Calculated properties

Crystal  Space group  expt.  Method  Remark  Formation energy [eV/atom]
monoclinic NbHf5C6  C2/m  -  MACE-MPA-0 (machine-learned potential)  -  -0.96
tetragonal Zr2Pb3Se7  I4/mmm  -  PBE  doubtful: it includes the strain energy of another functional's geometry  -0.69
A15 Ti3Hg  Pm-3n  -  WC  -  -0.26
tetragonal Ge9Si  I-4m2  -  PBEsol  -  0.01
TaNbO5  I4mm  -  PW91  -  -2.71
rhombohedral ZrSc2BaO6  R32  -  MACE-MPA-0 (machine-learned potential)  -  -3.29
LiHSbNbO6  R3  -  r²SCAN  -  -1.88
InAlO3  R32  -  PBE  -  -2.17
tetragonal SnZnMn6C2  P4/mmm  -  PBE  doubtful: it includes the strain energy of another functional's geometry  -0.01
rhombohedral PdCo3Si4  R3  -  PBE  -  -0.49
Nb2W2As3P5  Cm  -  PET-OMat-S (machine-learned potential)  -  -0.40
hexagonal Ni3Pd3GeSi2  P-6  -  PBEsol  -  -0.64
orthorhombic AlGaPSb  Pmm2  -  PET-MAD-S 1.6 (machine-learned potential)  -  -0.36
tetragonal Ti2SnPbO6  P4/mmm  -  PBEsol  -  -2.32
LaHfCoAu  Amm2  -  PBEsol  -  -0.29
rhombohedral ZrZnI6  R3  -  PET-OMat-S+D3(BJ) (machine-learned potential)  -  -1.07
HfMoC2  P4/mmm  -  PBEsol  -  -0.47
hexagonal zinc(II) selenide  P63/mmc  ZnSe (F-43m): formation enthalpy -163 kJ/mol (298 K)  r²SCAN+rVV10  doubtful: it includes the strain energy of another functional's geometry  -0.52
monoclinic Ir2Pt2GeSi3  Pm  -  PBEsol  -  -0.71
Ta2CuAl  Pmmm  -  r²SCAN  doubtful: it includes the strain energy of another functional's geometry  -0.09
Pt2VSi  P21/m  -  PET-OMat-S (machine-learned potential)  -  -0.44
tetragonal Mo2Ti  I4/mmm  -  PBE  -  -0.15
tetragonal thallium monoselenide  I4/mcm  TlSe (tetragonal, I4/mcm): formation enthalpy -61.1 kJ/mol, or -0.317 eV/atom (298 K)  PW91  doubtful: it includes the strain energy of another functional's geometry  -0.24
Ga3AlO6  R32  -  PBEsol  -  -2.25
triclinic H12CuSiN2O6  P-1  -  r²SCAN  doubtful: it includes the strain energy of another functional's geometry  -1.00
CaPbSe2  P4/mmm  -  revPBE  -  -1.24
trigonal AlGaN2  P3m1  -  r²SCAN+SOC  -  -1.14
monoclinic ZnMgO2  Cm  -  MACE-MPA-0 (machine-learned potential)  -  -2.14
tetragonal In2CuSbS2  I-4m2  -  PET-MAD-S 1.6 (machine-learned potential)  -  -0.42
monoclinic GeSi3O8  C2/m  -  r²SCAN+rVV10  doubtful: it includes the strain energy of another functional's geometry  -2.71
orthorhombic Ga4V2O9  Pbam  -  PBE+U  -  -2.12
monoclinic W2TaSi6  C2/m  -  LDA  doubtful: it includes the strain energy of another functional's geometry  -0.45